DFT results

crystal  symmetry  system  theory  remark  result
aqueous cleavage of the Ge-H bond of GeH(GeH3)2-H (a cluster model of germanium) by HO2⁻ (keeping its O-O bond)  -  3 additional explicit water molecules, 1 M etchant, direct pathway without an adduct, not the lowest path found  PBE0-D3(BJ)/SMD//B3LYP-D4  this method missed its lab check; ωB97M-V's barriers for Ge and SiGe are far above those from measured etch rates  Gibbs energy barrier at 25 °C (largest rise from the reactants or any minimum reached first) 126.3 kJ/mol
monoclinic HfO2  P21/c  As on Hf's site, net spin 0 μB at charge -3 and 1 μB at charge -4  DD-r2SCAN  one charge is never the lowest (negative U); the same atoms are lower as another defect; a lower electronic state was found; it has rearranged away from the named sites; other motions may carry the capture; one vibration describes it poorly; the carrier changes its orbital on the way; the host also self-traps holes; from an extrapolated curve; such barriers missed their lab check, and real ones can be far lower  Marcus capture barrier (hole capture at charge -4) 0.50 eV